amorphous InGaZnO_x (In/Ga/Zn molar ratio 1/2/1) (defect-free) was studied in r²SCAN with semicore states (remark: such values missed their lab check, which had only other elements; a learned potential made the glass), where its mean absolute C_Q(¹¹⁵In), avg. of 4 quenched samples equals 225 MHz, its mean absolute C_Q(¹¹⁵In), min. of 4 quenched samples equals 210 MHz, its mean absolute ¹¹⁵In quadrupolar coupling constant C_Q (maximum of 4 quenched samples) equals 240 MHz and its scatter (1σ) of the mean size of the quadrupole coupling C_Q of ¹¹⁵In (over 4 quenched samples) equals 16 MHz.